Simulation summary

FRb2ScSe2 (#164)
functional: r²SCAN+rVV10
V/N: 25.4 Å³/atom

AlIr2Mn (#63)
functional: DFT-r2SCAN
V/N: 13.7 Å³/atom

Al3O6Rh (#8)
functional: r²SCAN+rVV10
V/N: 9.9 Å³/atom

Mn2Re (#194)
functional: DFT-PBE
V/N: 11.9 Å³/atom